Computed values

Within GGA-PBEsol, an α-In₂Se₃-type Ga₂SeTe₂ monolayer ordered Te-Ga-Se-Ga-Te upward (in a form that is polar, but stacked as AbBaC, on the polar form's lattice) (remark: not checked against measurements; the gap closes away from the polar form, so it's sensitive to the k-mesh) is found to have an energy relative to the polar form of 23.95 meV per 5-atom cell.
monolayer α-In₂Se₃ (at +4% biaxial strain, in a form with both metals fourfold, on the polar form's lattice) was studied in r²SCAN (remark: not checked against measurements), where its energy relative to the polar form equals 130.88 meV per 5-atom cell.
AlInTe₃ quintuple layer of α-In₂Se₃ type (Te-In-Te-Al-Te from the top) (ref. polar phase with the 4-coordinated metal on the bottom, reversed-polarization state, fully relaxed lattice) was studied in r²SCAN+rVV10 (remark: not checked against measurements), where its energy relative to the polar form equals 55.32 meV per 5-atom cell.
monolayer α-In₂Se₃-type Ga₂SSe₂ whose planes run S, Ga, Se, Ga, Se from the bottom (AbBaC stacking (polar), lattice optimized for this stacking, energy zero at the polar form with the 4-fold metal below) was studied in r²SCAN+rVV10 (remark: not checked against measurements), where its energy relative to the polar form equals 2.29 meV per 5-atom cell.
1L Ga₂Se₂Te (α-In₂Se₃ prototype, bottom→top Se-Ga-Se-Ga-Te) (reversed polarity (4-fold metal at top), cell clamped to the polar one (4-fold metal at bottom)) was studied in HSE06 on r²SCAN+rVV10 geometries (remark: not checked against measurements), where its energy relative to the polar form equals 30.50 meV per 5-atom cell and its electrostatic potential difference (top vacuum minus bottom vacuum) equals 1.500 V.
α-In₂Se₃-like monolayer In₂Te₃ (six-coordinated metals, centred central anion, AbCaB sequence, ferroelectric-phase cell) was studied in r²SCAN (remark: not checked against measurements), where its energy relative to the polar form equals 268.95 meV per 5-atom cell.
an α-In2Se3-type monolayer of GaInS3 (S-Ga-S-In-S from the bottom) (the polar form is the one with its fourfold metal below, in the reversed form with its fourfold metal above, on the polar form's lattice) was studied in r²SCAN+rVV10 (remark: not checked against measurements), where its energy relative to the polar form equals 557.60 meV per 5-atom cell and its electrostatic potential difference (top vacuum minus bottom vacuum) equals 1.371 V.
α-In₂Se₃-like monolayer Al₂Se₃ (in a form that is polar, but stacked as AbBaC, on the polar form's lattice) was studied in r²SCAN (remark: not checked against measurements), where its energy relative to the polar form equals 0.03 meV per 5-atom cell.
Within r²SCAN+rVV10, monolayer AlInS₂Se in the α-In₂Se₃ structure (bottom to top: S-Al-Se-In-S) (relative to the polar form with its fourfold metal at the bottom, AbCaB form (both metals sixfold, middle anion centred), on the polar lattice) (remark: not checked against measurements) is found to have an energy relative to the polar form of 161.46 meV per 5-atom cell.
α-In₂Se₃-like monolayer Ga₂O₃ (in a form with sixfold metals and the middle anion off-centre, on the polar form's lattice) was studied in GGA-PBEsol (remark: not checked against measurements), where its energy relative to the polar form equals 80.23 meV per 5-atom cell.
monolayer α-In₂Se₃-type Al₂SSe₂ whose planes run S, Al, Se, Al, Se from the bottom (relative to the polar form with its fourfold metal at the bottom, AbCaB form (both metals sixfold, middle anion centred), on the polar lattice) was studied in r²SCAN (remark: not checked against measurements), where its energy relative to the polar form equals 265.51 meV per 5-atom cell.
Within r²SCAN, monolayer α-In₂Se₃-type In₂SeTe₂ whose planes run Se, In, Te, In, Te from the bottom (the polar form is the one with its fourfold metal below, in a form with sixfold metals and the middle anion off-centre, on the polar form's lattice) (remark: not checked against measurements; rough, as the gap is nearly or fully closed) is found to have an energy relative to the polar form of 37.75 meV per 5-atom cell.
AlGaTe₃ quintuple layer of α-In₂Se₃ type (Te-Ga-Te-Al-Te from the top) (relative to the polar form with its fourfold metal at the bottom, AbCaB form (both metals sixfold, middle anion centred), on the polar lattice) was studied in HSE06 on r²SCAN+rVV10 geometries (remark: not checked against measurements; the polar form is unstable), where its energy relative to the polar form equals 274.87 meV per 5-atom cell.
Within GGA-PBEsol, monolayer AlGaSeTe₂ in the α-In₂Se₃ structure (bottom to top: Te-Al-Se-Ga-Te) (reversed polarity (4-fold metal at top), cell clamped to the polar one (4-fold metal at bottom)) (remark: not checked against measurements; the gap closes away from the polar form, so it's sensitive to the k-mesh; the polar form is unstable) is found to have an energy relative to the polar form of -373.20 meV per 5-atom cell.
monolayer GaInS₂Se in the α-In₂Se₃ structure (bottom to top: S-Ga-Se-In-S) (ref. polar phase with the 4-coordinated metal on the bottom, reversed-polarization state, fully relaxed lattice) was studied in GGA-PBEsol (remark: not checked against measurements), where its energy relative to the polar form equals 300.76 meV per 5-atom cell.